Crystal  Symmetry  Functional  Result
Y6GeSe2S3  C2/m  r2SCAN meta-GGA  computed electronic band gap 0.00 eV
PuRhIrGe2  I-4m2  r2SCAN meta-GGA  magnetic moment 1.11 Bohr magnetons per atom